{"compound": "wurtzite GaN", "system": "v_{Ga}–Mn_{Ga} complex, charge 0, spin 5/2, about Cs symmetry, nucleus: Mn with 4 N at 1.72 to 1.98 Å, part of the defect and with the most spin", "method": "HSE06", "remark": "not checked against measurements; may be spin-contaminated", "manganese-55 quadrupolar coupling constant [MHz]": 76.4, "quadrupolar asymmetry parameter η_Q": 0.55}